Task: estimate the HSE06 result for SrCaYAgSe$_4$ in P2/m.
Answer: E$_f$ -1.80 eV per atom